Compound & Symmetry & System & Theory & Remark & Result \\
\hline
orthorhombic Ga3PAsSb & Imm2, no. 44 & - & MACE-MPA-0 (machine-learned potential) & - & lowest optical phonon at the zone centre (negative if imaginary) 62.11 cm⁻¹ \\
trigonal PtNa2C2(11-20) surface & P-3m1, no. 164 & 6.8 Å film & PET-OMat-S (machine-learned potential) & - & surface energy 0.41 J/m2 \\
3C-SiC & F-43m & P substituting for Si, 1 in 27 & MACE-MPA-0+D3(BJ) (machine-learned potential) & - & substitution energy 1.22 eV \\
rhombohedral TaLaBa2O6 & R-3, no. 148 & N on the O site, 16.7% N & DFT-PBEsol & - & theoretical widest gap near the Fermi level 2.198 eV; theoretical gap between filled and empty levels 0.000 eV \\
monoclinic PtSnS2Se2 & Pm, no. 6 & nanosheet, 2 layers & GLLB-SC & - & theoretical band gap 1.38 eV \\
monoclinic ordered In0.6Al0.4P0.4As0.6 & Cm, no. 8 & neutral Al monovacancy (site 2 of 2), 30-atom cell & DFT-PBEsol & doubtful: the moment doesn't fit the electron count, so bands are partly filled on this k-mesh & net spin moment of the cell 1.221 μB; largest spin moment on one atom 0.138 μB \\
GaAlP2 & P3m1 & neutral Ga vacancy, 36-atom cell, from the pure elements & DFT (LDA) & doubtful: it includes the strain energy of another functional's geometry & defect formation energy 4.69 eV \\
monoclinic Al2AsN & Cm, no. 8 & Ga on the Al site (site 3 of 4), 1 in 16 & DFT (LDA) & - & density of states within about 0.4 eV of the Fermi level 0.063 states/eV per atom \\
monoclinic WSeS & C2/m, no. 12 & - & PET-OMAD-S+D3(BJ) (machine-learned potential) & - & volume 17.8 Å³/atom \\
CuAl & - & (110) film, about 10 Å thick, with Sn for the outermost Al & PBE+D3 & - & density of states within about 0.2 eV of the Fermi level 0.293 states/eV per atom \\
hexagonal TiNbS4 & P-6m2, no. 187 & neutral Nb monovacancy, 24-atom cell, from the pure elements & MACE-MPA-0 (machine-learned potential) & doubtful: it includes the strain energy of another functional's geometry & defect formation energy 5.63 eV \\
InS & - & nanosheet & DFT-PBEsol & - & highest zone-centre vibration of the computed cell 313.7 cm⁻¹ \\
monoclinic ordered InSe0.5S0.5 & Cm, no. 8 & nanosheet, 3 layers & HSE06@PBE & - & ionization energy 5.97 eV \\
monoclinic WTeSe & Pm, no. 6 & - & HSE06@PBE & - & theoretical band gap 1.23 eV \\
orthorhombic PtSi(010) surface & - & 7.2 Å film & r²SCAN+rVV10 & - & density of states within about 0.4 eV of the Fermi level 0.372 states/eV per atom \\
hexagonal Cu5Ca & P6/mmm, no. 191 & neutral Cu monovacancy (8-fold site), 36-atom cell, Cu-rich & PET-MAD-S 1.6 (machine-learned potential) & - & defect formation energy 1.23 eV \\